| Formula | Case | Functional | Remark | Result |
|---|---|---|---|---|
| hydrogenated amorphous carbon (a-C:H) with 36% H (modelled as C96H54) | one HF molecule, at one cell's bottleneck, in a ring of 26 C atoms, centred 1.44 Å from the nearest atom of the undisturbed glass, closest contact H to C 1.64 Å | transition-state theory on r2SCAN+rVV10 | not checked against measurements; the glass is a bond-switching model; may hold only below about 10^2 Pa; uncertain by an order of magnitude or more; a real film may be far more permeable | log10 of the permeability in mol/(m s Pa) (that cell's, dilute gas, 25 °C) -29.5 |
| non-crystalline SiCN hydrogenated to 21 at.% H (cell formula Si₄₆N₃₂C₂₆H₂₈) | one Ar atom | transition-state theory on r2SCAN on r2SCAN+rVV10 geometries | not checked against measurements; the glass is a bond-switching model; uncertain by an order of magnitude or more; a real film may be far more permeable | log10 of the permeability in mol/(m s Pa) (dilute gas, 25 °C, median over 5 cells) -63.8; log10 of the permeability in mol/(m s Pa) (dilute gas, 200 °C, median over 5 cells) -45.5; log10 of the permeability in mol/(m s Pa) (dilute gas, 400 °C, median over 5 cells) -36.2 |
| amorphous organosilicate dielectric (SiCOH) averaging 0.67 methyl groups per silicon atom (simulated as Si₂₇C₁₈O₄₅H₅₄) | one HF molecule | transition-state theory on rev-vdW-DF2 on r2SCAN+rVV10 geometries | not checked against measurements; the glass is a bond-switching model; may hold only below about 10^3 Pa; uncertain by an order of magnitude or more; a real film may be far more permeable; in some cells what the saddle joins is unconfirmed, or a lower path may be missing, or the top is approximate, as no saddle converged, or the gas only turns or shifts at the saddle, or one of the path's saddles is unconfirmed, so the barrier may be too low | log10 of the permeability in mol/(m s Pa) (dilute gas, 25 °C, median over 5 cells) -11.5 |
| Si₃₀C₁₀O₅₅H₃₀ model of organosilicate glass (SiCOH) with a methyl-to-silicon ratio of 1:3 | one Cl2 molecule | transition-state theory on r2SCAN+rVV10 | not checked against measurements; the glass is a bond-switching model; may hold only below about 10^4 Pa; uncertain by an order of magnitude or more; a real film may be far more permeable; in some cells a lower path may be missing, or the top is approximate, as no saddle converged | log10 of the permeability in mol/(m s Pa) (dilute gas, 25 °C, median over 5 cells) -24.0 |
| F-doped silicon oxide (SiOF) with 7 at.% F (amorphous Si₃₆F₈O₆₈ model) | one Kr atom, closest guest–host pair Kr···O at 2.83 Å, in one cell's bottleneck, bounded by a ring of 8 Si plus 8 O and centred 2.41 Å from the nearest atom of the glass without the guest | transition-state theory on r2SCAN+rVV10 | not checked against measurements; the glass is a bond-switching model; may hold only below about 10^5 Pa; uncertain by an order of magnitude or more; a real film may be far more permeable | log10 of the permeability in mol/(m s Pa) (that cell's, dilute gas, 25 °C) -26.6 |
| a-SiO₂ with a low mass density | one Cl2 molecule, closest guest–host pair Cl···O at 2.93 Å, in one cell's bottleneck, bounded by a ring of 8 Si plus 8 O and centred 2.86 Å from the nearest atom of the glass without the guest | transition-state theory on r2SCAN+rVV10 | not checked against measurements; the glass is a bond-switching model; may hold only below about 10^3 Pa; uncertain by an order of magnitude or more; a real film may be far more permeable | log10 of the permeability in mol/(m s Pa) (that cell's, dilute gas, 25 °C) -13.0 |
| a-Si:H supercell of composition H₁₂Si₁₀₈ (hydrogen atomic fraction 10%) | one HF molecule, one simulation cell's bottleneck, ring of 16 Si atoms, centered 1.39 Å from the closest atom of the pristine glass, closest contact H···H = 1.22 Å | transition-state theory on r2SCAN+rVV10 | not checked against measurements; a learned potential made the glass; for the intact gas, which may also react with the glass; uncertain by an order of magnitude or more; a real film may be far more permeable | log10 of the permeability in mol/(m s Pa) (that cell's, dilute gas, 25 °C) -27.8; log10 of the permeability in mol/(m s Pa) (that cell's, dilute gas, 200 °C) -23.1; log10 of the permeability in mol/(m s Pa) (that cell's, dilute gas, 400 °C) -20.7 |
| hydrogenated amorphous silicon nitride (SiN:H) with 20% H (modelled as Si44N62H26) | one Ne atom | transition-state theory on PBE0-D3(BJ) on r2SCAN+rVV10 geometries | not checked against measurements; the glass is a bond-switching model; uncertain by an order of magnitude or more; a real film may be far more permeable; in some cells the barrier is only a lower bound for its path, or the top is approximate, as no saddle converged | log10 of the permeability in mol/(m s Pa) (dilute gas, 25 °C, median over 5 cells) -35.4; log10 of the permeability in mol/(m s Pa) (dilute gas, 200 °C, median over 5 cells) -27.5; log10 of the permeability in mol/(m s Pa) (dilute gas, 400 °C, median over 5 cells) -23.5 |